Computed values

Compound; Symmetry; Method; Nitrogen K-edge XANES linear dichroic signal [Mb]; Energy of the first N K-edge peak below the conduction band minimum (BSE) [eV]
Ba5Ti2N6; P-1; BSE on r²SCAN; 1.91; -0.5